{"compound": "NiFe", "space_group": "C2/m", "system": "(0 0 1) slab, 8.5 Å film", "method": "DFT (PBEsol)", "mean nearest-neighbour distance [Å]": 2.378, "slab thickness between the outermost nuclei [Å]": 7.136, "separation of the closest pair of atoms [Å]": 2.365}
{"compound": "HgIn", "space_group": "R-3m", "system": "(11-20) surface, 5.6 Å film", "method": "DFT (PBE)", "mean nearest-neighbour distance [Å]": 3.101, "slab thickness between the outermost nuclei [Å]": 3.820, "separation of the closest pair of atoms [Å]": 3.081}
{"compound": "In4AlP2As3", "space_group": "R3m", "system": "(11-20) surface, 8.5 Å film", "method": "DFT (PBE)", "mean nearest-neighbour distance [Å]": 2.543, "slab thickness between the outermost nuclei [Å]": 7.235, "separation of the closest pair of atoms [Å]": 2.371}
{"compound": "orthorhombic GeS", "space_group": "Pnma", "system": "sheet, 1 layer", "method": "rev-vdW-DF2", "mean nearest-neighbour distance [Å]": 2.415, "vertical height h between the lowest and highest atoms [Å]": 2.577, "unit-cell edge length a [Å]": 3.676}
{"compound": "InGaSeTe", "space_group": "R3m", "system": "sheet, 2 layers", "method": "PBE+D3(BJ)", "mean nearest-neighbour distance [Å]": 2.635, "vertical height h between the lowest and highest atoms [Å]": 13.54, "average interlayer spacing [Å]": 8.304}
{"compound": "YSc2InN4", "space_group": "I-4m2", "system": "(1 0 0) slab, 11.6 Å film", "method": "DFT (PBEsol)", "mean nearest-neighbour distance [Å]": 2.220, "slab thickness between the outermost nuclei [Å]": 9.399, "separation of the closest pair of atoms [Å]": 2.163}
{"compound": "LiRuGa2", "space_group": "Fm-3m", "system": "(1 1 0) slab, 10.7 Å film", "method": "DFT (PBE)", "mean nearest-neighbour distance [Å]": 2.578, "slab thickness between the outermost nuclei [Å]": 9.014, "separation of the closest pair of atoms [Å]": 2.512}
{"compound": "ordered ZrGe0.5Si1.5", "space_group": "C2/m", "system": "(0 0 1) slab, 22.3 Å film", "method": "DFT (PBE)", "mean nearest-neighbour distance [Å]": 2.578, "slab thickness between the outermost nuclei [Å]": 20.57, "separation of the closest pair of atoms [Å]": 2.375}
{"compound": "MnP-type PtGe", "space_group": "Pnma", "system": "(1 0 0) slab, 5.7 Å film", "method": "DFT (PBEsol)", "mean nearest-neighbour distance [Å]": 2.470, "slab thickness between the outermost nuclei [Å]": 4.791, "separation of the closest pair of atoms [Å]": 2.466}
{"compound": "Cd3SeS2", "space_group": "Imm2", "system": "(1 0 0) slab, 4.2 Å film", "method": "DFT (r2SCAN)", "mean nearest-neighbour distance [Å]": 2.483, "slab thickness between the outermost nuclei [Å]": 2.830, "separation of the closest pair of atoms [Å]": 2.460}
{"compound": "ordered Cd0.5Zn0.5Te", "space_group": "R3m", "system": "(11-20) slab, 6.6 Å film", "method": "DFT (PBEsol)", "mean nearest-neighbour distance [Å]": 2.642, "slab thickness between the outermost nuclei [Å]": 4.982, "separation of the closest pair of atoms [Å]": 2.577}
{"compound": "LaLuO3", "space_group": "Pnma", "system": "(100) surface, 6.0 Å film", "method": "DFT (PBE)", "mean nearest-neighbour distance [Å]": 2.157, "slab thickness between the outermost nuclei [Å]": 4.782, "separation of the closest pair of atoms [Å]": 2.071}